DFT results

an O vacancy near the interface of amorphous SiO2 on β-Ga2O3(-201), 6.1 Å into the β-Ga2O3 from interface 2, at a site bonded to 4 Ga / HSE06 hybrid DFT (remark: one site in one model; a metastable level; this method missed its lab check; includes rebonding) / vertical level above valence band of β-Ga2O3 (charge +1 to 0): 3.81 eV / E(q = 0, geometry of q = +1) − E(q = 0, relaxed geometry): 1.22 eV / vertical level above valence band of β-Ga2O3 (charge 0 to +1): 1.21 eV / E(q = +1, geometry of q = 0) − E(q = +1, relaxed geometry): 1.38 eV / mass-weighted displacement ΔQ between charge states +1 and 0: 4.6 amu^½ Å